{"compound": "B2Zr", "space_group": "#191", "system": "Pd(i) diffusion", "method": "DFT (r2SCAN)", "Pd magnetic moment in the lowest-energy configuration [μB]": 0, "defect relaxation volume in the ground state [Å3]": 27.7, "shortest Pd-B distance in the lowest-energy state [Å]": 2.07, "shortest Pd-Zr distance in the lowest-energy state [Å]": 2.66}